Calculated properties

| Formula | System | Theory | Remark | Result |
|---|---|---|---|---|
| freestanding HfO2 membrane with (001) faces and 6 cation layers, derived from the polar oIII polymorph (Pca2_1) | polar axis c, with 2 × (O replaced by 2 F) on each face per 26 Å² cell, faces named by its polarization as cut | PBEsol on r²SCAN+rVV10 geometries | not checked against measurements; the film left that phase as it relaxed, and what it became depends on the search; rough, as the bare film leaves this phase | ΔE per O → 2 F exchange vs. the bare slab (HF in, H2O out, negative if favorable) -2.356 eV |
| a free-standing (011) film of 4 cation layers cut from polar orthorhombic (Pca21) ZrO2 | polar axis c, with 3 H2O taken up on each face and 1 × (H⁺ taken off on the positive face and H⁺ added on the negative face) per 38 Å² cell | HSE06 on r²SCAN+rVV10 geometries | not checked against measurements; rough, as the bare film leaves this phase | ΔE_ads per cell for H2O on the clean film (negative for exothermic adsorption) -5.432 eV |